## monoclinic SnWSe<sub>4</sub> in P2/m
PET-OMat-S (machine-learned potential) results
remark: doubtful: it includes the strain energy of another functional's geometry
formation energy: -0.26 eV per atom

## monoclinic ordered Mg<sub>0.5</sub>Zn<sub>0.5</sub>O in Cm
DFT-r2SCAN results
shortest distance from Zn to its first shell of neighbours: 1.976 Å
longest distance from Zn to its first shell of neighbours: 1.988 Å

## trigonal ordered CuS<sub>0.5</sub>Se<sub>0.5</sub> in P3m1
DFT-PBEsol results
formation energy: -0.19 eV per atom

## monoclinic ordered Mg<sub>0.5</sub>Cd<sub>0.5</sub>Se<sub>0.25</sub>Te<sub>0.75</sub> in C2
DFT-r2SCAN results
volume: 32.6 Å³ per atom

## cubic NiAl (nickel monoaluminide) in P2<sub>1</sub>3, lattice parameters set to PtAl values
EAM (force field) results
lowest optical phonon at the zone centre (negative if imaginary): 47.16 cm⁻¹

## hexagonal MnTe (manganese telluride) in P6<sub>3</sub>/mmc, (11-20) in-plane biaxial strain of +0.5%
MACE-MPA-0 (machine-learned potential) results
energy relative to the unstrained cell: 0.184 meV/atom
mean in-plane stress, positive in tension: 0.246 GPa

## monoclinic Mg<sub>3</sub>Zn<sub>2</sub>CdO<sub>6</sub> in Pm, -1.6% [010] uniaxial strain
DFT-r2SCAN results
energy relative to the unstrained cell: 1.224 meV/atom
uniaxial stress, positive in tension: -1.845 GPa

## tetragonal ordered Ta<sub>0.5</sub>Nb<sub>0.5</sub>Ru in P4/mmm, under biaxial strain of +3% in the (100) plane, other dimensions fixed
DFT-PBEsol results
remark: doubtful
mean Fermi velocity: 3.723 10⁵ m/s
energy relative to the unstrained cell: 46.10 meV/atom